DFT results

Formula & Symmetry & Case & Functional & E$_{form}$ [eV] \\
\hline
In$_5$AlN$_6$ & P3m1 & neutral nitrogen monovacancy (site 5 of 6), 36-atom cell, from the pure elements & PBEsol & 1.6 \\